| crystal | space group | case | functional | remark | result |
|---|---|---|---|---|---|
| outward hopping of H at the Si termination of CoSi2(111) | - | 2.0 H atoms/nm², from its most stable site 2.58 to 5.16 Å deep to that up to 2.58 Å deep, no tunneling | BEEF-vdW + harmonic transition-state theory on rescaled rev-vdW-DF2 geometries and vibrations | not checked against measurements; the thin clean slab is slightly more stable with its upper planes slid | lg(k/s⁻¹) at 200 °C 11.8; lg(k/s⁻¹) at 300 °C 12.1; lg(k/s⁻¹) at 400 °C 12.3 |
| TiSi2 | Fddd | freestanding 0.64 nm thick membrane with (001) surface orientation, made, with a the shortest axis and c the longest, 3 atomic layers, with 5.1 N atoms/nm² adsorbed in an ordered layer on the top face | r²SCAN | this method missed its lab check on elements' work functions | work function Φ averaged over both faces 4.04 eV |